formula; case; functional; remark; Bader charge of Mo (ground state) [e]; Bader charge of Mo (with the core hole, counting its charge) [e]; range of the initial-state Mo 3d5/2 shifts over the like atoms (highest less lowest) [eV]
bare Mo(110); "surface Mo atom (bonded to 10 Mo, and to S of the adsorbate; level with the adsorbate-free surface's top heavy atom; one of 3 alike) beside reacted SOCl2 (split into S (on Mo), O (on Mo) and 2 × Cl (on Mo)), coverage 0.89 per nm²"; r2SCAN on r2SCAN+rVV10 geometries; other products may be lower; 0.15; -0.30; 0.13